First-principles data

TiMo3 [Immm] by r2SCAN, from the optical spectrum -> ħω_p (Drude) 6.17 eV
CaNiRuB2 [Fdd2] by r2SCAN, from the optical spectrum -> ħω_p (Drude) 2.28 eV